Computed values

Compound & Case & Theory & Remark & Distance between Li and its nearest neighbor O in the +1 charge state [Å] & Displacement of Li from the lattice site in charge state +1 [Å] & Distance between Li and its nearest neighbor O in the 0 charge state [Å] & Displacement of Li from the lattice site in charge state 0 [Å] & Distance between Li and its nearest neighbor O in the -3 charge state [Å] & Displacement of Li from the lattice site in charge state -3 [Å] \\
\hline
tetragonal barium titanate & lithium replacing titanium & DD-RSH-CAM & the perfect host is probably unstable at 0 K; this charge state isn't settled & 1.87 & 0.63 & 1.87 & 0.60 & 2.14 & 0.02 \\